{"compound": "W3Mo3Pt2", "space_group": "P-4m2", "system": "+2.4% biaxial strain in the (001) plane", "method": "DFT-r2SCAN", "DOS within ~0.2 eV of EF [states/eV per atom]": 0.805, "strain energy [meV per atom]": 16.32, "half-trace of the in-plane stress tensor (compression negative) [GPa]": 6.702}
{"compound": "Ti3Si5Ge", "space_group": "C2, #5", "system": "uniaxial strain ε = -1.5% along [100]", "method": "DFT-HSE06", "DOS within ~0.2 eV of EF [states/eV per atom]": 0.321, "strain energy [meV per atom]": 3.372, "applied uniaxial stress (σ > 0 for tension) [GPa]": -5.121}